DFT results

According to r2SCAN meta-GGA, Ti2PtAl3 (Cmmm) has a maximum first-shell Pt–neighbour separation r_max of 2.830 angstrom.
At the DFT (PBEsol) level, monoclinic Fe3CoPt2 (P2/m) (-2.4% (010) biaxial strain) shows a maximum first-shell Pt–neighbour separation r_max of 2.958 angstrom and an out-of-plane strain normal to (010) of 2.571 %.
According to r2SCAN meta-GGA, Pt2Ni3Al5 (P2/m) (-1.2% uniaxial strain along [001]) has a maximum first-shell Pt–neighbour separation r_max of 3.025 angstrom and an average transverse strain of 0.515 %.
At the DFT (PBEsol) level, monoclinic NiPt (P2/m) (uniaxial [001] strain of +2%) shows a maximum first-shell Pt–neighbour separation r_max of 2.783 angstrom and an average transverse strain of -0.582 %.
According to r2SCAN+D3(BJ), triclinic C10H8Cl2F2N2Pt (P-1) (pressure: 1.5 GPa) has a maximum first-shell Pt–neighbour separation r_max of 2.003 angstrom and a volume change of -8.587 %.
According to r2SCAN+D3(BJ), C16H12N2O8PtS4 (P-1) has a maximum first-shell Pt–neighbour separation r_max of 2.310 angstrom.
At the HSE06 hybrid DFT level, orthorhombic Na2PtS2 (Immm) (uniaxial [010] strain of +0.8%) shows a maximum first-shell Pt–neighbour separation r_max of 2.349 angstrom and an average transverse strain of -0.120 %.
At the r2SCAN meta-GGA level, monoclinic Co2Ni3Pt3Al4 (Pm) (pressure: 10 GPa) shows a maximum first-shell Pt–neighbour separation r_max of 2.748 angstrom and a volume change of -4.892 %.
According to r2SCAN meta-GGA, cubic PtZn7 (Fm-3m) (+1.5% (110) biaxial strain) has a maximum first-shell Pt–neighbour separation r_max of 2.747 angstrom.
According to DFT (PBEsol), CoPt2Cu2Al (Fmm2) has a maximum first-shell Pt–neighbour separation r_max of 2.920 angstrom.
According to DFT (PBEsol), orthorhombic NpPt (Cmcm) (+2% (001) biaxial strain) has a maximum first-shell Pt–neighbour separation r_max of 3.138 angstrom and an out-of-plane strain normal to (001) of -2.976 %.
According to r2SCAN meta-GGA, monoclinic Pt3Ni3Ge4 (Cm) (pressure: 10 GPa) has a maximum first-shell Pt–neighbour separation r_max of 2.852 angstrom and a volume change of -5.245 %.